Simulation summary

According to PBEsol ΔSCF on r2SCAN+rVV10 geometries, a surface Al atom (bonded to 3 O, and to Br of the adsorbate; 0.2 Å above the adsorbate-free surface's top heavy atom) beside intact adsorbed Br2 on bare α-Al2O3(0001) (coverage 0.73 per nm²) (remark: its lab check passed, but had no case like this; its calibration, in a metal, may not carry over) has an Al 2p3/2 binding energy (referenced to the vacuum level of the adsorbate-free surface, calibrated to one measured line) of 78.70 eV.
At the HSE06 ΔSCF on r2SCAN+rVV10 geometries level, a surface Al atom (bonded to 3 N, and to F of the adsorbate; 4.4 Å below the adsorbate-free surface's top heavy atom) beside reacted CF2 (split into C (on Al and N) and 2 × F (on Al)) on (0001) surface of AlN with three fluorine atoms for every four outermost aluminum atoms (surface concentration Γ = 1.00 nm⁻²) (remark: its lab check passed, but had no case like this; the slab has an unscreened polarization field; the slab's own field lowers the top's lines by roughly 0.55 eV against the substrate's; its calibration, in a metal, may not carry over; other products may be lower) shows an Al 2p3/2 binding energy (referenced to the vacuum level of the adsorbate-free surface, calibrated to one measured line) of 80.78 eV.